Calculated properties

BaMg2Ge2 (I4/mmm) / DFT (r2SCAN) / (1/ρ)(dρ/dT) at 300 K: 0.35 % per K / electrical resistivity at 77 K: 12 μΩ·cm / current-weighted electron mean free path at 300 K: 11 nm / Drude relaxation time at 300 K: 20 fs / electronic part of the thermal conductivity at 300 K derived from the electrical resistivity via the W–F law: 11 W m⁻¹ K⁻¹ / Drude plasma energy: 1.9 eV
orthorhombic SrMgF₄ (Cmcm), conduction electrons / HSE06 + spin-orbit coupling / maximum power factor divided by relaxation time at 300 K: 3.2 ×10¹⁰ W/(m K² s) / maximum power factor divided by relaxation time at 600 K: 8.8 ×10¹⁰ W/(m K² s) / maximum power factor divided by relaxation time at 900 K: 16 ×10¹⁰ W/(m K² s)
triclinic CuAuF₅ (P1̄), 300 K / DFT (r2SCAN) / lattice thermal conductivity: 1.9 W m⁻¹ K⁻¹ / lattice thermal conductivity κl in the absence of isotopic disorder: 1.9 W m⁻¹ K⁻¹ / phonon thermal conductivity for a grain size of 100 nm: 1.8 W m⁻¹ K⁻¹ / lattice component of thermal diffusivity: 0.74 mm²/s / heat capacity at constant volume (Cv): 2.57 MJ/(m³ K) / anharmonic linewidth/frequency (heat-capacity-weighted, %): 7.7
monoclinic PbTi₃O₇ (P2₁/m), hole carriers / HSE06 + spin-orbit coupling / maximum power factor divided by relaxation time at 300 K: 11 ×10¹⁰ W/(m K² s) / maximum power factor divided by relaxation time at 600 K: 19 ×10¹⁰ W/(m K² s) / maximum power factor divided by relaxation time at 900 K: 23 ×10¹⁰ W/(m K² s)